First-principles data

Q: What does r2SCAN on HSE06 geometries give for Al on Zr's site next to Ta on Hf's site in HfZrO4 in Pc (polar orthorhombic phase, Hf and Zr in alternate (001) planes, charge -1, spin 1/2, about C1 symmetry, nucleus: Ta with 7 O at 2.01 to 2.29 Å, part of the defect and with the most spin) (remark: transition-metal guests' couplings missed their lab check; the orbital term is left out, and may be large; the isotropic part lacks core polarization; in a test radical the isotropic part was over 25% off the all-electron value)?
A: The A_dip(¹⁸¹Ta) (A∥ = A_iso + 2A_dip) is -61.2 MHz.